First-principles data

## Ge(100)-(2×1) with each dimer carrying OH on one atom and H on the other, OH always on the same side of the row, reaction O-H* + Hf(NEtMe)4 → O-Hf(NEtMe)3* + HNEtMe (first ligand exchange), surface supercell of 1.28 nm²
rev-vdW-DF2//r2SCAN+rVV10 results
remark: r2SCAN+rVV10 missed its lab check on barriers; no saddle was found; the barrier from the intact adsorbed state is unknown
overall energy barrier including desorption (largest rise from any state to a later one): 0.48 eV

## H interstitial in amorphous InGaZnO4 (cooling rate 3 K/ps), structure 5, 168 atoms per cell
HISS + transition-state theory with r2SCAN prefactors results
remark: a learned potential made the glass; the activation energy is too high, to judge by measurements
log₁₀(D / cm² s⁻¹) in charge state +1 at 100 °C: -16.0
log₁₀(D / cm² s⁻¹) in charge state +1 at 200 °C: -13.0
log₁₀(D / cm² s⁻¹) in charge state +1 at 300 °C: -11.0
log₁₀(D / cm² s⁻¹) in charge state +1 at 400 °C: -9.6

## Ta (space group Im-3m), free-standing 1.06 nm diameter [100] nanowire, 16 atoms per repeat, 300 K, current along the wire
PBEsol + non-self-consistent spin-orbit coupling on rescaled r2SCAN geometries results
remark: not checked against measurements; run without spin, though it may be magnetic
ballistic conductance at -0.2 eV relative to the Fermi level: 9.73 G₀
ballistic conductance at -0.1 eV relative to the Fermi level: 9.15 G₀
ballistic conductance at +0.1 eV relative to the Fermi level: 13.8 G₀
ballistic conductance at +0.2 eV relative to the Fermi level: 14.0 G₀

## α-cristobalite SiO2(101) with 4.9 single silanols per nm², reaction O-SiH2I* + O3 → O-SiHI(OOOH)* (oxidant's insertion; following O-H* + SiH2I2 → O-SiH2I* + HI; the grafted Si is bonded to one O of the surface), 1.63 nm² cell
transition-state theory on rev-vdW-DF2//r2SCAN+rVV10 results
remark: not checked against measurements; its electronic state is in doubt; one determinant describes ozone poorly
log10 of the number of barrier crossings per second per free site from the gas at 1 Torr, 100 °C: 3.1
log10 of the number of barrier crossings per second per free site from the gas at 1 Torr, 200 °C: 2.9
log10 of the number of barrier crossings per second per free site from the gas at 1 Torr, 300 °C: 2.8
log10 of the number of barrier crossings per second per free site from the gas at 1 Torr, 400 °C: 2.8
common logarithm of the rate constant in s⁻¹ for the adsorbed reactant to cross the barrier at 100 °C: 9.2
common logarithm of the rate constant in s⁻¹ for the adsorbed reactant to cross the barrier at 200 °C: 10.0

## an isolated pair of neutral H and Ge atoms, lowest electronic state found, relative to the separate atoms
scalar-relativistic ωB97M-V results
remark: not checked against measurements
interaction potential at an internuclear distance of 0.25 Å: 421.6 eV
interaction potential at an internuclear distance of 0.3 Å: 273.1 eV
interaction potential at an internuclear distance of 0.35 Å: 185.5 eV
interaction potential at an internuclear distance of 0.4 Å: 131.5 eV
interaction potential at an internuclear distance of 0.45 Å: 96.54 eV
interaction potential at an internuclear distance of 0.5 Å: 72.78 eV

## CHCHC* on Mo(321)
rev-vdW-DF2 results
minimum adsorbate–surface C–Mo distance: 2.12 angstrom
maximum C–C bond distance in the adsorbate: 1.45 angstrom
C–H bond length in the adsorbate: 1.10 angstrom

## organosilicate glass (SiCOH) with CH3/Si = 2/3 (Si27C18O45H54 model), one Ar atom, at the bottleneck of one simulation cell, centered 1.14 Å from the nearest atom of the unperturbed glass, shortest guest–host contact Ar···H 2.66 Å
r2SCAN+rVV10 results
remark: not checked against measurements; the glass is a bond-switching model
overall permeation barrier along the optimal minimum-energy path (MEP) through the glass, referenced to the isolated gas species: 0.63 eV
percolation barrier for diffusion through the glass, measured from the deepest site: 0.80 eV
zero-point vibrational energy correction to the permeation barrier height: 0.02 eV

## gaseous HfFCl⁺, doublet, cation of: chlorofluorohafnium
ωB97X-D3(BJ) results
zero point energy (ZPE): 0.083 eV

## amorphous Al2O3 with 7.2 OH per nm², reaction C3H9OSi* + H2 → C3H10OSi + H* at a full inhibitor layer of chlorotrimethylsilane (bound by SiMe3Cl + H* → SiC3H9* + HCl; 2.7 per nm²), 1.11 nm² cell, gas at 10 Pa
transition-state theory on ωB97M-V//r2SCAN+rVV10 results
remark: r2SCAN+rVV10 missed its lab check on layers' densities and losses; one patch of a glass that a learned potential made; the slab has a lower form
Arrhenius parameter Ea for the rate constant from the adsorbed state at 250 °C: 1.79 eV
log10[k(250 °C)/s⁻¹] for the adsorbed precursor state reacting: -5.8
log10 of the reaction probability per impingement at T = 250 °C: -20.3

## a free-standing (001) film of 6 cation layers cut from polar orthorhombic (Pca21) ZrO2, polar axis c, with 2 H2O taken up on each face and 1 × (H⁺ taken off on the positive face and H⁺ added on the negative face) per 27 Å² cell
LDA on r2SCAN+rVV10 geometries results
remark: not checked against measurements; sensitive to the arrangement of H
electron potential energy in vacuum outside the positive polar surface minus that outside the negative one: 0.46 eV

## antipolar orthorhombic (Pbca) ZrO2 with Ca on 9.38% of the cation sites and compensating vacancies on 4.69% of the O sites, stress-free, one quasi-random Zr29Ca3O61 cell
PBEsol results
remark: not checked against measurements
shortest pseudocubic lattice parameter: 5.077 angstrom
intermediate pseudocubic lattice constant: 5.133 angstrom
largest of the three pseudocubic cell lengths: 5.202 angstrom

## monoclinic hafnium(IV) oxide, W_Hf defect, charge -1, spin 3/2, about C1 symmetry, nucleus: W with 7 O at 2.03 to 2.72 Å, part of the defect and with the most spin
r2SCAN on HSE06 geometries results
net spin within the atom's Voronoi cell: 2.200 electrons

## splitting of CCHCCHCO* into co-products CHCCHC* and CO* on the (0001) face of ruthenium
harmonic transition-state theory on optB88-vdW//rev-vdW-DF2 results
remark: the same calculation in rev-vdW-DF2 missed its lab check on barriers
log10 k_fwd (s⁻¹) at 200 °C: 4.2
log10 k_fwd (s⁻¹) at 300 °C: 5.9
log10 k_fwd (s⁻¹) at 400 °C: 7.1
log10(k_rev/s⁻¹) at 300 °C, per site at unit coverages: 0.3

## the gas-phase reaction Ge(NH2)(NMe2)3 → Ge(NH2)(NMe2)2 + NMe2
a collision-limit estimate on r2SCAN-D4//PBE0-D3(BJ) results
remark: not checked against measurements
log₁₀ of the upper-bound high-pressure-limit rate coefficient in s⁻¹ at 200 °C: -8.2
log₁₀ of the upper-bound high-pressure-limit rate coefficient in s⁻¹ at 300 °C: -3.2
log₁₀ of the upper-bound high-pressure-limit rate coefficient in s⁻¹ at 400 °C: 0.3

## oxygen vacancy in amorphous In–Ga–Zn–O (In:Ga:Zn = 10:1:1), Fermi level at the conduction band edge, relative to ½O2
HSE06 results
remark: a learned potential made the glass; not checked against measurements
standard deviation across samples of the minimum formation energy plus long-range diffusion barrier, charge +2: 0.21 eV

## reaction NH2OH + Si2H6 → SiH3(ONH2) + SiH4 in aqueous solution, pure water as a continuum only, non-dissociated solutes at 1 mol/L
ωB97M-V/SMD//B3LYP-D4 results
remark: checked against only a few measurements
ΔG_rxn at 25 °C: -74.4 kJ/mol
electronic energy of reaction: -71.8 kJ/mol

## amorphous In-Ga-Zn-O (In:Ga:Zn = 2:1:1), In atom (bonded to 6 O; 3.80 Å from the defect) at an O vacancy holding one H (charge +1; as H on metal; the missing O was bonded to 1 In and 2 Ga; nearest metals Ga at 1.8 Å, In at 2.0 Å, Ga at 2.7 Å, Zn at 3.2 Å and In at 3.3 Å)
LAK on r2SCAN geometries results
remark: such values missed their lab check, which had only other elements; a learned potential made the glass
¹¹⁵In quadrupolar coupling constant C_Q: -104 MHz

## AlN(10-10) slab with each top Al terminated by a single OH and each top N by a single H, Cl atom (bonded to Hf; one of 4 alike) of intact adsorbed HfCl4, adsorbate coverage of 1.08 per nm²
PBEsol ΔSCF on r2SCAN+rVV10 geometries results
remark: its lab check passed, but had no case like this; the surface is metastable, as it has a lower form
Cl 2p3/2 XPS peak position on a binding-energy scale zeroed at the adsorbate-free surface's vacuum level and calibrated with one measured line: 203.19 eV

## gaseous AlF3(CO), name: carbonyltrifluoroaluminium
ωB97M-V//ωB97X-D3(BJ) results
weight of C-centered 2p orbitals in the relaxed anion's excess-electron orbital: 59 %
weight of O-centered 2p orbitals in the relaxed anion's excess-electron orbital: 28 %
residual weight of the relaxed anion's extra-electron orbital after projecting out the occupied free-atom shells: 5 %
rms radius of the added electron's orbital at the anion equilibrium geometry: 1.5 angstrom

## reaction CH2OH* → CH2* + OH* on Si/Ti-terminated C54-TiSi2(131) (axes a < b < c)
rev-vdW-DF2 results
remark: this method missed its lab check
activation barrier relative to the adsorbed reactant: 0.43 eV

## tungsten-doped β-Ga2O3 (C2/m) at a doping level of 9.5×10²⁰ cm⁻³ (2.5% of the gallium sites), periodically repeated neutral dopants, site with 6 O neighbors, r2SCAN lattice constants of the pristine host, no SOC
r2SCAN results
remark: not checked against measurements; dopant states pin the Fermi level, so the carrier count is an estimate
M_tot per dopant: 2.92 Bohr magnetons
W magnetic moment: 2.22 Bohr magnetons
magnetization on the sites adjacent to W: 0.11 Bohr magnetons

## conversion of adsorbed Al(CH3)3Br and adsorbed ScBr2 into adsorbed Al(CH3)2Br and adsorbed Sc(CH3)Br2 on Al/Sc-terminated Al3Sc(111)
harmonic transition-state theory on RPBE//rev-vdW-DF2 results
remark: an adsorbate has partly split; the saddle is only one stage's, and another may be higher; DFT didn't follow the whole path
log₁₀(k1/s⁻¹), forward step, per site with θ = 1 for each adsorbed reactant, T = 200 °C: 8.9
log₁₀(k1/s⁻¹), forward step, per site with θ = 1 for each adsorbed reactant, T = 300 °C: 9.5
log₁₀(k1/s⁻¹), forward step, per site with θ = 1 for each adsorbed reactant, T = 400 °C: 9.9

## aqueous cleavage of the Si-O bond of Si(OH)2-O in the ring Si(OH)2O(SiH2O)4 (a cluster model of SiO2) by F⁻, 3 extra explicit H2O, [etchant] = 1 M, associative pathway
ωB97M-V/SMD//B3LYP-D4 results
remark: this method missed its lab check
free energy of activation ΔG_act (25 °C, max. rise from reactants or any prior minimum): 54.1 kJ/mol
base-10 logarithm of the per-bond Eyring rate in s⁻¹ at 25 °C and an etchant concentration of 1 mol L⁻¹: 3.3
dilute-limit log k at 25 °C (k = second-order Eyring rate constant per bond in M⁻¹ s⁻¹): 3.3

## zinc-blende aluminium arsenide, Gd_Al defect, each chemical potential set to the energy per atom of the pure element
r2SCAN with HSE06 band edges results
remark: the guest's 4f shell is frozen; not checked against measurements
formation energy with the Fermi level at midgap: -0.16 eV
most stable charge state with the Fermi level at midgap: 0.00 e

## solid Sn(tBu)2(S2CNMe2)Cl, molecular crystal, sp. gr. P21/c, Z_prim = 4, one ordered configuration of the disordered crystal
rev-vdW-DF2 results
mean r(Sn–Cl): 2.552 angstrom
mean r(Sn–S): 2.643 angstrom
mean r(Sn–C): 2.234 angstrom
closest approach of chlorine and hydrogen atoms in different molecules: 2.65 angstrom
closest approach of carbon and hydrogen atoms in different molecules: 2.68 angstrom
closest approach of hydrogen atoms in different molecules: 2.22 angstrom

## tetragonal HfO2:Y,Nb (P42/nmc, 6.25% Y and 6.25% Nb relative to all cations), stress-free, Hf28Y2Nb2O64 SQS supercell, one configuration
r2SCAN+rVV10 results
remark: this method missed its lab check
energy relative to the polar orthorhombic Pca2_1 phase: 51.5 meV per formula unit

## amorphous In-Ga-Zn-O (In:Ga:Zn = 5:1:3), In atom (bonded to 6 O at 2.10 to 2.29 Å), sample 3, generated by quenching, no defect introduced
LAK on r2SCAN geometries results
remark: such values missed their lab check, which had only other elements; a learned potential made the glass
¹¹⁵In quadrupolar coupling constant C_Q: 214 MHz

## 3C-SiC (space group F-43m), Cu on C's site, charge +3, Cu relaxed off the site, like an interstitial beside a vacancy, no free-carrier scattering
PBEsol (partly with r2SCAN force constants) + T-matrix and Boltzmann transport results
remark: the same calculation in r2SCAN missed its lab check on dopants that give free carriers; the defect's scattering is probably a little low; may not be converged in the phonon mesh; from a small supercell, whose images affect the defect strongly
lattice thermal conductivity κL (300 K, 1e17 defects/cm³): 479 W/(m·K)
300 K lattice thermal conductivity at a defect density of 1E18 cm-3: 447 W/(m·K)
300 K lattice thermal conductivity at a defect density of 1E19 cm-3: 328 W/(m·K)
lattice thermal conductivity at room temperature for a defect concentration of 1 × 10²⁰ cm⁻³: 159 W/(m·K)

## Pca21-phase HfO2 doped with 6.25% Al and 6.25% Sc (cation-site basis) and containing 3.12% compensating O vacancies (O-site basis), unstressed, one Hf28Al2Sc2O62 SQS, uniform polarization inversion, SA-type oxygen displacement across the cation planes, Pbcm structure on the path
LDA results
remark: not checked against measurements
polarization switching barrier: 172.9 meV per formula unit
E_reversed − E_initial (dopants fixed in place): 30.9 meV per formula unit
spontaneous polarization Ps (half the switched charge along c): 77.3 μC/cm²

## gas-phase reaction Te(iPr)2 → Te(iPr) + iPr
a collision-limit estimate on ωB97M-V//PBE0-D3(BJ) results
remark: not checked against measurements
log₁₀ of the upper-bound high-pressure-limit rate coefficient in s⁻¹ at 200 °C: -1.8
log₁₀ of the upper-bound high-pressure-limit rate coefficient in s⁻¹ at 300 °C: 2.1
log₁₀ of the upper-bound high-pressure-limit rate coefficient in s⁻¹ at 400 °C: 4.8

## rutile TiO2 with 1 Zr for Ti in 8 formula units, (001) film at +2% biaxial strain, space group C2
r2SCAN+rVV10 results
remark: not checked against measurements
CN_eff(Zr): 6
maximum Zr displacement from the ideal position: 0.04 angstrom
maximum O displacement from the ideal position: 0.13 angstrom

## phosphosilicate glass with one P to eight Si (modelled as Si32P4O74), reaction P-O + HF → P-F + H-O of one molecule with one P-O bond, mean over 3 typical bonds
rev-vdW-DF2 on r2SCAN+rVV10 geometries results
remark: barely checked against measurements; the glass is a bond-switching model; probably about 0.2 eV too low, to judge by coupled cluster on molecules; the H passes by way of another atom; at some sites a higher saddle may lie on the way
saddle-point energy (isolated molecule + pristine glass taken as zero): 0.91 eV
activation energy relative to the molecule's lowest-energy state next to the bond: 1.31 eV